iPrOH adsorbed on bare Ir(111), coverage 0.98 per nm², intact
functional: vdW-DF2
shortest adsorbate–surface O–Ir distance: 2.40 Å